DFT results

formula & space group & case & functional & result \\
\hline
HfZn₃ & I4/mmm & on the lattice of HfAl3 & r2SCAN & in-plane ρ_0 × λ (⊥ c) 8.235 10⁻¹⁶ Ω m²; ρλ along the c-axis 7.010 10⁻¹⁶ Ω m² \\
PdTe2 & P-3m1 & at 2 GPa & PBEsol & in-plane ρ_0 × λ (⊥ c) 11.92 10⁻¹⁶ Ω m²; ρλ along the c-axis 12.61 10⁻¹⁶ Ω m² \\
NbRh & P4/mmm & - & PBE & in-plane ρ_0 × λ (⊥ c) 5.678 10⁻¹⁶ Ω m²; ρλ along the c-axis 5.540 10⁻¹⁶ Ω m² \\
hcp titanium & - & - & LDA & in-plane ρ_0 × λ (⊥ c) 12.27 10⁻¹⁶ Ω m²; ρλ along the c-axis 9.719 10⁻¹⁶ Ω m² \\
ZnPt & P-6m2 & - & BLYP & in-plane ρ_0 × λ (⊥ c) 9.282 10⁻¹⁶ Ω m²; ρλ along the c-axis 8.251 10⁻¹⁶ Ω m² \\
rock-salt TaC & Fm-3m & -0.8% biaxial strain in the (001) plane & r2SCAN & in-plane ρ_0 × λ (⊥ c) 6.870 10⁻¹⁶ Ω m²; ρλ along the c-axis 6.994 10⁻¹⁶ Ω m²; ΔE vs. the undeformed cell 3.436 meV/atom; average in-plane normal stress (+ tensile, − compressive) -6.498 GPa \\
Hf2Au & I4/mmm & - & r2SCAN & in-plane ρ_0 × λ (⊥ c) 19.21 10⁻¹⁶ Ω m²; ρλ along the c-axis 31.14 10⁻¹⁶ Ω m² \\
hcp elemental lithium & P6₃/mmc & -3% uniaxial strain along [0001] & r2SCAN & in-plane ρ_0 × λ (⊥ c) 10.16 10⁻¹⁶ Ω m²; ρλ along the c-axis 9.449 10⁻¹⁶ Ω m² \\
rock-salt HfN & Fm-3m & +1% biaxial strain in the (001) plane & PBEsol & in-plane ρ_0 × λ (⊥ c) 6.631 10⁻¹⁶ Ω m²; ρλ along the c-axis 6.516 10⁻¹⁶ Ω m²; ΔE vs. the undeformed cell 4.684 meV/atom; average in-plane normal stress (+ tensile, − compressive) 6.460 GPa \\
hexagonal molybdenum monophosphide & - & -0.8% uniaxial strain along [0001] & PBEsol & in-plane ρ_0 × λ (⊥ c) 12.27 10⁻¹⁶ Ω m²; ρλ along the c-axis 8.903 10⁻¹⁶ Ω m²; ΔE vs. the undeformed cell 1.195 meV/atom; uniaxial stress (+ tensile, − compressive) -3.387 GPa \\
Pd2AgSn & P-6m2 & - & r2SCAN & in-plane ρ_0 × λ (⊥ c) 11.86 10⁻¹⁶ Ω m²; ρλ along the c-axis 16.30 10⁻¹⁶ Ω m² \\
bcc elemental rubidium & - & -1.6% biaxial strain in the (001) plane & PBE+SOC & in-plane ρ_0 × λ (⊥ c) 22.15 10⁻¹⁶ Ω m²; ρλ along the c-axis 22.18 10⁻¹⁶ Ω m²; average in-plane normal stress (+ tensile, − compressive) -0.098 GPa \\